{"formula": "intermetallic AgCu(001) slab", "sg": "P21/m, #11", "case": "t_film = 12.0 Å", "xc": "PBEsol", "surface energy γ [J/m²]": 1.3}